Computed values

We ran r2SCAN+rVV10 on a top La atom (originally bonded to 9 F) carrying 3 SCH3 (the surface has 3 F fewer) on (0001) LaF3 surface (periodic surface cell, 1.33 nm² in area) and found that its La Bader charge is 2.25 e, its total ligand charge by Bader partitioning is -1.95 e, its outward shift of the La atom is 0.00 Å, its shortest La-surface bond distance, d_min is 2.44 Å and its remaining back-bond count of the La atom to the surface is 7.